rhombohedral MgBe₂Zn₂S₅ (R3m) by GAM → directionally averaged hole effective mass (harmonic mean) 0.638 m_0